Simulation summary

We ran HSE06 hybrid DFT on orthorhombic CaRbI3 (space group #62) and found that its calculated band-gap energy is 4.53 eV. We ran r2SCAN meta-GGA on a (110)-oriented tetragonal Ga7Ni2Co surface (space group #139) (spin polarization neglected) and found that its E_surf is 1.20 J/m². We ran anisotropic Eliashberg theory in r²SCAN on rhombohedral NbTi2CN2 (space group #160) and found that its anisotropic Eliashberg Tc (r2SCAN) is 3.1 K. We ran r2SCAN meta-GGA on orthorhombic Al2Pt3NbTi2Ge (space group #44) and found that its E_f is -0.87 eV atom⁻¹. When rhombohedral Ti2ScNaO6 (space group #148) is calculated with r2SCAN meta-GGA, the ρ is 3.27 g/cm3, the decomposition energy (negative if stable) is 54 meV per atom and the cohesive energy is 6.38 eV atom⁻¹. When tetragonal V2Zr (space group #141) is calculated with r2SCAN meta-GGA (remark: the magnetic order is undecided), the net spin moment is 0.00 μB per atom. When K6MgCl8 (space group P63/mmc) is calculated with r2SCAN meta-GGA, the cell volume per atom is 31.6 Å³/atom. When the (100) surface of Tl5SrTiVS8 (space group P21) is calculated with r²SCAN+rVV10, the ionization potential (IP) is 5.59 eV. We ran HSE06 hybrid DFT on monoclinic IrRhSe3 (space group #14) and found that its calculated band-gap energy is 0.72 eV. We ran HSE06 hybrid DFT on rhombohedral ZnCdTe2 (space group #160) and found that its net spin moment is 0.00 μB per atom. We ran r²SCAN+rVV10 on TaBSe3 (space group P3m1) and found that its calculated band-gap energy is 0.00 eV. When orthorhombic InZnCdOF5 (space group #65) is calculated with r²SCAN+rVV10, the ρ is 5.62 g/cm3, the decomposition energy (negative if stable) is 67 meV per atom and the cohesive energy is 3.87 eV atom⁻¹.